DFT results

We ran RPA@PBEsol on CuPdNi$_{2}$ (space group No. 10) (remark: doubtful: it includes the strain energy of another functional's geometry) and found that its ΔH$_{mix}$ relative to PdNi (R$\bar{3}$m) and CuNi (R$\bar{3}$m) is 8.953 meV atom⁻¹.